Task: estimate the PBEsol (partly with r2SCAN force constants) + T-matrix and Boltzmann transport result for O on C's site in 4H-SiC [P63mc] (4H polytype, hexagonal (h) C site, charge +2, no free-carrier scattering, 1e20 defects/cm³, averaged over directions) (remark: the same calculation in r2SCAN missed its lab check on dopants that give free carriers; the defect's scattering is probably a little low).
Answer: loss of lattice thermal conductivity (LTC) at 300 K 43 % and thermal resistivity increment ΔW (300 K) 1.7 m K/kW

Task: estimate the r2SCAN + T-matrix and Boltzmann transport result for the F(i) defect in diamond cubic elemental silicon [Fd-3m] (charge -1, no free-carrier scattering, 1e20 defects/cm³) (remark: this method missed its lab check on dopants that give free carriers).
Answer: loss of lattice thermal conductivity (LTC) at 300 K 36 % and thermal resistivity increment ΔW (300 K) 3.5 m K/kW

Task: estimate the r2SCAN + T-matrix and Boltzmann transport result for the Li(C) defect in diamond (carbon) (charge +1, 2 unpaired electrons, Li relaxed off the site, no free-carrier scattering, 1e20 defects/cm³) (remark: this method missed its lab check on dopants that give free carriers; leaves out scattering by the defect's spin or reorientation; rough, as an atom is too loosely held to be harmonic).
Answer: loss of lattice thermal conductivity (LTC) at 300 K 73 % and thermal resistivity increment ΔW (300 K) 1.1 m K/kW

Task: estimate the HSE06 (partly with r2SCAN force constants) + T-matrix and Boltzmann transport result for the Ge(Al) defect in alpha-aluminum(III) oxide [R-3c] (charge -3, Ge relaxed off the site, no free-carrier scattering, 1e20 defects/cm³, averaged over directions) (remark: the same calculation in r2SCAN missed its lab check on dopants that give free carriers; the defect's scattering is probably a little low; may not be converged in the phonon mesh).
Answer: loss of lattice thermal conductivity (LTC) at 300 K 42 % and thermal resistivity increment ΔW (300 K) 19 m K/kW

Q: What does PBEsol (partly with r2SCAN force constants) + T-matrix and Boltzmann transport give for the Be(Ga) defect in α-gallium mononitride (charge -1, no free-carrier scattering, 1e20 defects/cm³, averaged over directions) (remark: the same calculation in r2SCAN missed its lab check on dopants that give free carriers; the defect's scattering is probably a little low)?
A: The loss of lattice thermal conductivity (LTC) at 300 K is 33 % and the thermal resistivity increment ΔW (300 K) is 2.2 m K/kW.

Q: What does r2SCAN + T-matrix and Boltzmann transport give for the Mg(i) defect in boron nitride [F-43m] (charge +2, no free-carrier scattering, 1e20 defects/cm³) (remark: this method missed its lab check on dopants that give free carriers; the defect's scattering is probably a little low)?
A: The loss of lattice thermal conductivity (LTC) at 300 K is 64 % and the thermal resistivity increment ΔW (300 K) is 2.2 m K/kW.

Q: What does PBEsol (partly with r2SCAN force constants) + T-matrix and Boltzmann transport give for V_O in wurtzite zinc monoxide [P6_3mc] (neutral, 1e20 defects/cm³, averaged over directions) (remark: the same calculation in r2SCAN missed its lab check; a lower structure may have been missed; this charge state may not be the stable one)?
A: The loss of lattice thermal conductivity (LTC) at 300 K is 30 % and the thermal resistivity increment ΔW (300 K) is 9.3 m K/kW.

Task: estimate the PBEsol (partly with r2SCAN force constants) + T-matrix and Boltzmann transport result for a vacancy on N's site in wurtzite AlN [P63mc] (charge +1, no free-carrier scattering, 1e20 defects/cm³, averaged over directions) (remark: the same calculation in r2SCAN missed its lab check on dopants that give free carriers; the defect's scattering is probably a little low; a lower structure may have been missed; this charge state may not be the stable one).
Answer: loss of lattice thermal conductivity (LTC) at 300 K 47 % and thermal resistivity increment ΔW (300 K) 2.8 m K/kW

Q: What does PBEsol (partly with r2SCAN force constants) + T-matrix and Boltzmann transport give for the N(O) defect in magnesium monoxide [Fm-3m] (charge +1, 2 unpaired electrons, no free-carrier scattering, 1e20 defects/cm³) (remark: the same calculation in r2SCAN missed its lab check on dopants that give free carriers; the defect's scattering is probably a little low; leaves out scattering by the defect's spin or reorientation; sensitive to a small gap between the defect's levels)?
A: The loss of lattice thermal conductivity (LTC) at 300 K is 33 % and the thermal resistivity increment ΔW (300 K) is 9.1 m K/kW.

Task: estimate the PBEsol (partly with r2SCAN force constants) + T-matrix and Boltzmann transport result for a vacancy on In's site in ZnInGaO4 [R3m] (ordered model, charge -3, no free-carrier scattering, 1e20 defects/cm³, averaged over directions) (remark: the same calculation in r2SCAN missed its lab check on dopants that give free carriers; the defect's scattering is probably a little low; the real, disordered material conducts heat much less well; probably a little high, from the phonon mesh; a lower structure may have been missed; this charge state may not be the stable one).
Answer: loss of lattice thermal conductivity (LTC) at 300 K 33 % and thermal resistivity increment ΔW (300 K) 21 m K/kW

Task: estimate the HSE06 (partly with r2SCAN force constants) + T-matrix and Boltzmann transport result for Sn on Al's site in zinc-blende AlAs [F-43m] (charge +1, no free-carrier scattering, 1e20 defects/cm³) (remark: the same calculation in r2SCAN missed its lab check on dopants that give free carriers; the defect's scattering is probably a little low).
Answer: loss of lattice thermal conductivity (LTC) at 300 K 60 % and thermal resistivity increment ΔW (300 K) 15 m K/kW

Task: estimate the PBEsol (partly with r2SCAN force constants) + T-matrix and Boltzmann transport result for Si on Ga's site in beta-Ga2O3 [C2/m] (tetrahedral Ga site, charge +1, no free-carrier scattering, 1e20 defects/cm³, averaged over directions) (remark: the same calculation in r2SCAN missed its lab check on dopants that give free carriers; the defect's scattering is probably a little low; probably a little high, from the phonon mesh).
Answer: loss of lattice thermal conductivity (LTC) at 300 K 10 % and thermal resistivity increment ΔW (300 K) 6.6 m K/kW